According to r²SCAN, tetragonal Sc4ZrRu (P4/mmm, #123) has an elastic constant C11 of 161 GPa, an elastic constant C12 of 30.5 GPa, an elastic constant C13 of 50.9 GPa, an elastic constant C33 of 94.5 GPa, an elastic constant C44 of 42.8 GPa and an elastic constant C66 of 20.7 GPa.

According to r2SCAN+rVV10, Y6CoTe2 (Amm2) has a compression modulus of 59 GPa.

According to r²SCAN, La2IrPdSi4 (Amm2) has an elastic constant C11 of 184 GPa, an elastic constant C12 of 78.8 GPa, an elastic constant C13 of 97.0 GPa, an elastic constant C22 of 179 GPa, an elastic constant C23 of 82.3 GPa and an elastic constant C33 of 208 GPa.

At the r²SCAN level, orthorhombic CaPd3Au (Imma, #74) shows a NN Pd–Pd separation of 2.64 Å, a distance between the nearest palladium and gold atoms of 2.70 Å and a distance between the nearest calcium and palladium atoms of 2.79 Å.

According to r²SCAN, CaSc2Zn6 (P6/mmm) has a CIELAB lightness of 79, an a* coordinate in CIELAB color space of 1, a b* (CIELAB color) of 15 and a CIELAB chroma C* of 15.

At the r2SCAN+rVV10 level, monoclinic C10H8CoN14 (C2/c, #15) shows a mean atoms-in-molecules (AIM) basin volume for Co of 8.8 Å3, a mean atoms-in-molecules (AIM) basin volume for C of 7.8 Å3, a mean atoms-in-molecules (AIM) basin volume for N of 16.1 Å3 and a mean atoms-in-molecules (AIM) basin volume for H of 4.6 Å3.

At the r²SCAN level, FrBi(SeO4)2 (R-3) shows a distance between the nearest selenium and oxygen atoms of 1.62 Å, a distance between the nearest bismuth and oxygen atoms of 2.35 Å and a distance between the nearest francium and oxygen atoms of 3.26 Å.

At the r²SCAN level, tetragonal Hf2ZrInB (P4/mmm, #123) shows an electron occupation of the 5p subshell per indium atom of 2.6, an EF-referenced center of mass of the occupied In 5p partial DOS of -2.27 eV, an electron occupation of the 2p subshell per boron atom of 2.6 and an EF-referenced center of mass of the occupied B 2p partial DOS of -2.64 eV.